DFT results

formula	symmetry	method	enthalpy of formation [eV per atom]	experimental value
Sn5BiSb4	No. 139	r²SCAN+rVV10	0.01	-
Cs2TlCuF6	No. 225	r²SCAN	-2.37	-
Pt4AgZn5	P4/mmm	r²SCAN	-0.51	-
C7H7ClN4	No. 14	r²SCAN+rVV10	0.01	-
Cu6Au3Zn	No. 11	r²SCAN	-0.06	-
C16H15ClN2OS	No. 2	r²SCAN+rVV10	-0.10	-
ThS2	Fm-3m	r²SCAN	-2.31	ThS2 (Pnma): formation enthalpy = -626.3 kJ/mol, or -2.164 eV/atom (298 K)
Cs4InSbCl12	No. 123	r²SCAN+rVV10	-1.79	-
Al2AmTe4	No. 125	r²SCAN+rVV10	-0.88	-
Rb4SrPu3O12	No. 229	r²SCAN	-2.64	-
CaPdF5	No. 15	r²SCAN	-2.64	-
Pd15Ga4Bi	No. 123	r²SCAN	-0.41	-
ScTiRuRh	No. 99	r²SCAN	-0.88	-
BaSr2AgCl8	No. 2	r²SCAN+rVV10	-2.31	-
C15H13Cl3LuN3O	No. 2	r²SCAN+rVV10	-0.39	-
Rb3At2Br	Immm	r²SCAN+rVV10	-1.66	-